When a Hf atom (bonded to 5 O at 2.05 to 2.26 Å, 1 Al at 3.07 Å and 1 Ti at 3.16 Å; 2.1 Å into the amorphous HfO2 from the electrode's outer plane) in a stack of amorphous HfO2 between Ti3AlC(001) electrodes is calculated with PBEsol ΔSCF on r2SCAN geometries (remark: atoms' shifts narrowly missed their lab check; one small model of the interface; the stack's own moments are left out; a final state screened by an electron from the metal, up to 1 eV under the poorly screened one; the oxide's binding energies are probably too high), the Hf 4f BE shift vs. HfF4(g) (solid from EF, gas from E_vac) is -9.64 eV.

We ran ωB97M-V without VV10//ωB97X-D3(BJ) on gaseous Si(SiH3)F2 (name: difluoro(silyl)silicon) (remark: not checked against measurements) and found that its mean electronic polarisability at zero frequency is 9.07 Å³.

When a pair made of In at a substitutional site and N at a substitutional site in diamond cubic elemental silicon (charge 0, C3v symmetry) is calculated with PBEsol at r2SCAN's lattice, the mean N–Si distance over 3 neighbors of the defect N atom in a 64-site cell with one k-point is 1.920 angstrom.

We ran ωB97M-V//ωB97X-D3(BJ) on the gas-phase EI fragmentation MoCl6 + e⁻ → [MoCl5]⁺ + Cl + 2e⁻ (remark: not checked against measurements) and found that its thermodynamic threshold energy at 0 K is 10.39 eV.

We ran r2SCAN on a free-standing 0.45 nm diameter [110] nanowire of Nb in Im-3m (4 atoms per repeat, 300 K, current along the wire) (remark: not checked against measurements; magnetic here, unlike the bulk, perhaps spuriously; another spin state competes) and found that its ballistic Landauer conductance is 1.67 G₀, its ballistic conductance per unit cross-sectional area is 0.830 ×10¹⁵ S/m², its ballistic conductance per area normalized to the bulk value is 0.450, its electrical conductivity normalized to the bulk value for the same constant relaxation time is 0.381 and its ballistic conductance fraction max(G↑, G↓)/(G↑ + G↓) is 50 %.

When polar orthorhombic HfO2 (space group 29) with cation-site Sc at 6.25% and compensating O vacancies on 1.56% of the O sublattice ((111) film at -3% biaxial strain, one quasi-random Hf30Sc2O63 cell) is calculated with r2SCAN+rVV10, the average volume per cation is 32.01 Å³, the mean anion polar displacement (fluorite reference) is 0.288 angstrom and the mean in-plane stress (tensile positive) is -13.5 GPa.

When wurtzite AlN co-doped with Zn (4.17% of cation sites) and Si (4.17% of cation sites) (stress-free, one quasi-random Al44Zn2Si2N48 cell) is calculated with PBEsol (remark: the same calculation in r2SCAN+rVV10 missed its lab check), the thickness coupling coefficient kt² is 6.9 %.

We ran ωB97M-V//ωB97X-D3(BJ) on the gas-phase dissociation Ru(CO)4(thf)⁺ → Ru(CO)3(thf)⁺ + CO (thf: tetrahydrofuran) (remark: not checked against measurements; far from the other functionals) and found that its dissociation energy at 0 K is 0.89 eV.

We ran r2SCAN+rVV10 on H solute at the Rh(111)∥BLG coincidence-lattice interface (one solute atom per 0.81 nm², matched at 13:16 surface cells, rotated by 13.9°, graphene strained by -1.6% and -1.6%) (remark: not checked against measurements; an idealized interface, with no sites tried inside the graphene; the host has moments that may be an artifact) and found that its free-surface segregation energy from an interstitial site in bulk Rh (negative if bound) (solute on the graphene fracture surface) is 1.15 eV.

We ran ωB97M-V//ωB97X-D3(BJ) on the gas-phase dissociative ionization e⁻ + FeCpCl(CO) → FeCpCl + CO⁺ + 2 e⁻ (remark: not checked against measurements; a ground state's spin is unsure) and found that its thermodynamic threshold energy at 0 K is 14.43 eV.

We ran HSE06 ΔSCF on r2SCAN geometries on a vacancy of F next to interstitial H in CaF2 in Fm-3m (charge 0, atom: F with 4 Ca at 2.35 to 2.36 Å, 2.7 Å from the defect) (remark: such values missed their lab check, which had only other elements; the H fills the vacancy) and found that its F 1s core-level shift (CLS) referenced to the ideal bulk crystal is -0.04 eV.

We ran r2SCAN+rVV10 on bilayer PtSe2 in antiparallel alignment as it slides from the AbC AcB to the AbC BaC configuration (at -4% biaxial strain, sites lettered from the bottom, anions in capitals) (remark: not checked against measurements) and found that its interlayer shear strength is 401 MPa, its monolayer C11^2D is 88.8 N/m and its monolayer C12^2D is 30.5 N/m.

We ran PBEsol on rescaled r2SCAN geometries on a free-standing 0.62 nm thick (110) film of RuSi in Pm-3m (3 atomic layers, 300 K, current along [001]) (remark: not checked against measurements) and found that its G_ball/W is 8.17 G₀/nm, its ballistic conductance per unit cross-sectional area is 1.03 ×10¹⁵ S/m², its ballistic conductance per area normalized to the bulk value is 2.26 and its electrical conductivity normalized to the bulk value for the same constant relaxation time is 1.23.

When a neutral He atom interacting with a neutral F atom in vacuum (lowest electronic state found) is calculated with scalar-relativistic r2SCAN, the highest occupied one-electron energy level at an internuclear separation of 0.6 Å is -3.23 eV, the highest occupied one-electron energy level at an internuclear separation of 0.7 Å is -3.33 eV, the highest occupied one-electron energy level at an internuclear separation of 0.8 Å is -3.75 eV, the highest occupied one-electron energy level at an internuclear separation of 0.9 Å is -4.93 eV, the highest occupied one-electron energy level at an internuclear separation of 1 Å is -6.62 eV and the highest occupied one-electron energy level at an internuclear separation of 1.1 Å is -8.26 eV.

We ran r2SCAN+rVV10 on a freestanding (001)-oriented monoclinic ZrO2 (P21/c) thin film with a thickness of 2 cation layers (bare) (remark: not checked against measurements; it may have no barrier to the lower form; only metastable) and found that its out-of-plane distance between metal-ion layers 1 and 2, numbered from each free surface and averaged over the two is 2.629 angstrom.

When a C atom (bonded to H and 2 C, and to 2 Mo of the surface) of intact adsorbed aniline on clean Mo(110) (coverage 0.89 per nm²) is calculated with r2SCAN ΔSCF on r2SCAN+rVV10 geometries (remark: not checked against measurements), the C 1s binding energy plus the adsorbate-free surface's work function, relative to the binding energy of C bonded to H and 2 C in aniline vapor with heavy neighbors 1.39 and 1.39 Å away is -0.84 eV, the initial-state part of the C 1s shift (relative to C bonded to H and 2 C in gaseous aniline, 1.39 and 1.39 Å from its heavy neighbours, after adding the adsorbate-free surface's work function) is 2.16 eV and the final-state (screening) part of the C 1s shift (relative to C bonded to H and 2 C in gaseous aniline, 1.39 and 1.39 Å from its heavy neighbours, after adding the adsorbate-free surface's work function) is -3.00 eV.

We ran HSE06-D3(BJ) on r2SCAN+rVV10 geometries on a parallel bilayer of WS2 in AbA BcB stacking (under a vertical pressure of 2 GPa, sites lettered from the bottom, anions in capitals) (remark: not checked against measurements) and found that its change in electrostatic potential from the bottom vacuum to the top vacuum is -75.4 mV.

We ran r2SCAN on an O atom (bonded to 3 Ga; 3.12 Å from the defect) at an O vacancy holding one H (charge -1; as H on metal; the missing O was bonded to 2 Ga and 1 Zn; nearest metals Zn at 1.9 Å, Ga at 2.0 Å, Ga at 2.7 Å, Ga at 3.2 Å and In at 3.4 Å) in amorphous In-Ga-Zn oxide (In:Ga:Zn = 1:3:2) (remark: not checked against measurements; a learned potential made the glass; metals trap two of the electrons, and in HSE06 such forms are almost never as stable as charge +1; without the cell's charged background, about 0.2 eV higher per unit of positive charge; with the core hole its sign may differ) and found that its ΔEB(O 1s, initial state) with respect to the pristine-film O average is 0.16 eV and its initial-state O 1s core-level binding energy shift relative to the same atom in the defect-free structure is -0.20 eV.

We ran HSE06 on a Cu atom occupying a Ga lattice site in α-gallia (remark: this method missed its lab check on levels) and found that its full width at half maximum of the emission band at 300 K for electron capture at charge 0 is 0.67 eV.

We ran r2SCAN-D4//ωB97X-D3(BJ) on the gas-phase dissociative electron attachment e⁻ + MnMe(CO)4 → MnMe(CO)3⁻ + CO (remark: not checked against measurements; the double hybrid and the other functionals disagree) and found that its thermodynamic threshold energy at 0 K is -0.38 eV.

When the reaction Si-O + HF → Si-F + H-O of one molecule with one Si-O bond in Si2N2O in the amorphous state (at one 1.63 Å bond picked for a low transition state, with the attacked Si bonded to 3 O and 1 N, and the leaving O to 2 Si at an angle of 122° to the bond, in the product) is calculated with r2SCAN+rVV10 (remark: a learned potential made the glass; the attacked bond doesn't fully break), the attacked-Si Bader charge is 3.23 e, the QTAIM charge of the leaving O atom is -1.52 e, the Bader charge on the F atom of the molecule is -0.85 e and the net Bader charge on the transferring H is 0.68 e.

We ran PBEsol + Boltzmann transport with a constant mean free path on BaAg2 in P6/mmm (r2SCAN structure) (remark: not checked against measurements) and found that its three-axis average of the transverse orbital MR at a field-mean free path product of 100 T nm is 1.2 %, its three-axis average of the transverse orbital MR at a field-mean free path product of 1000 T nm is 43 %, its longitudinal orbital MR (three-axis average, field × mean free path = 100 T nm) is 0.75 % and its longitudinal orbital MR (three-axis average, field × mean free path = 1000 T nm) is 13 %.

When the polar Pca2₁ phase of ZrO2 with 3.12 cat.% Te (stress-free, one quasi-random Zr31TeO64 cell) is calculated with HSE06 (remark: not checked against measurements), the tr(ε∞)/3 is 4.74.

When an O atom (bonded to 1 Ga and 2 Zn; 3.00 Å from the defect) at interstitial H (charge -1; as H on metal; nearest metals Ga at 1.6 Å, In at 2.3 Å, Zn at 2.7 Å, Ga at 3.0 Å and Ga at 3.0 Å) in low-density non-crystalline InGaZnO4 (mass density 4.75 g/cm³) is calculated with LAK on r2SCAN geometries (remark: such values missed their lab check; a learned potential made the glass; usually not the lowest form at this charge; includes a lasting rearrangement of the glass), the ¹⁷O QCC (C_Q) is 4.32 MHz.